Task: estimate the HSE06 with spin-orbit coupling result for Sr2AuHgGeAs (space group Pmma).
Answer: energy gap E$_{g}$ from HSE06 with spin-orbit interaction 0.00 eV and signed inversion gap at the HSE06 level (positive if normal, negative if inverted) -0.45 eV

Q: What does r²SCAN+rVV10 give for the lithium manganese telluride Li$_{4}$MnTe$_{3}$ (space group #164)?
A: The magnetization allowing for noncollinear spins is 0.00 T and the m$_{net}$ per magnetic atom (spins free to rotate) is 0.00 Bohr magnetons.

Task: estimate the r²SCAN+rVV10 result for Bi$_{2}$SiS$_{5}$ (space group #19).
Answer: calculated bandgap 2.00 eV

Task: estimate the r²SCAN+rVV10 result for the yttrium copper nickel sulfide YCuNiS$_{4}$ (space group #11) (remark: the magnetic order is undecided).
Answer: maximum on-site magnetic moment 1.05 Bohr magnetons, saturation magnetization 0.00 T, abs(P(E$_{F}$)) 0.00 % and energy of the lowest non-ferromagnetic order relative to the ferromagnetic state -3 meV per magnetic atom